{"compound": "Ba2LaRuS3O3", "space_group": "Fmm2", "method": "HSE", "remark": "doubtful: it includes the strain energy of another functional's geometry", "ΔE_mix vs. Fm-3m Ba2LaRuO6 and Fm-3m Ba2LaRuS6 [meV atom⁻¹]": 55.89}
{"compound": "Ba2LaRuS2O4", "space_group": "I4/mmm", "method": "HSE", "remark": "not the ground state; doubtful: it includes the strain energy of another functional's geometry", "ΔE_mix vs. Fm-3m Ba2LaRuO6 and Fm-3m Ba2LaRuS6 [meV atom⁻¹]": 111.0}